DFT results

With r2SCAN+D3(BJ)-ATM, we obtain for ordered In0.75Ga0.25P0.75As0.25 in R3m, rhombohedral a volume of 24.8 Å3/atom. With PBEsol+D3(BJ), we obtain for BiSbSe2Te in P2_1/m, monoclinic (at 1 GPa) a volume of 27.2 Å3/atom. With PET-OMAD-S (machine-learned potential), we obtain for InRh2Y3 in P4/mmm, tetragonal a volume of 21.5 Å3/atom. With r2SCAN0, we obtain for GaAsSSe3 in P1, triclinic a volume of 26.6 Å3/atom.